formula & symmetry & system & functional & remark & conduction-band effective mass [m₀] \\
\hline
RbPH & P1, No. 1 & in the CsPH lattice & DFT-PBEsol & - & 0.52 \\
LiVSe$_{2}$ & R3m, No. 160 & - & DFT-PBEsol & - & 0.91 \\
TlVF$_{8}$ & Amm2, No. 38 & -1% uniaxial strain parallel to [001] & BEEF-vdW & - & 0.57 \\
Mg3Cd2Zn3O8 & Cm & at 3 GPa & DFT-PBEsol & - & 0.21 \\
SrReF$_{6}$ & R$\bar{3}$m, No. 166 & in the BaReF$_{6}$ lattice & DFT-r2SCAN & doubtful & 5.55 \\
Zn$_{2}$SnSiO$_{6}$ & R3, No. 146 & - & vdW-DF & - & 0.22 \\
MoCl$_{6}$ & P$\bar{3}$1m, No. 162 & pressure: 2 GPa & mBJ & - & 1.31 \\
ordered Al$_{0.5}$Ga$_{0.5}$N & P3m1, No. 156 & +2.4% uniaxial strain parallel to [11$\bar{2}$0] & DFT-PBEsol & - & 0.23 \\